Hf3Zr3AlBi2 (space group P-62m, #189), neutral aluminum antisite on the bismuth site, 27 atoms per supercell, pure elements as reference / DFT (PBEsol) / formation enthalpy 0.50 eV
HfTiVSe6, neutral Se vacancy (Vac_{Se}) (next to 1 Hf and 2 Ti) in a sheet, 27 atoms per supercell, pure elements as reference / DFT (PBEsol) / formation enthalpy 1.70 eV
Fe4AlSi3 (space group P4/mmm), neutral Si vacancy (V_{Si}) (site 2 of 3), 32 atoms per supercell, pure elements as reference / MS1 (remark: doubtful: it includes the strain energy of another functional's geometry) / formation enthalpy 4.46 eV
RuFeP4 (space group P2/m), neutral Fe vacancy (V_{Fe}), 24 atoms per supercell, pure elements as reference / MACE-MPA-0+D3(BJ) (machine-learned potential) / formation enthalpy 3.80 eV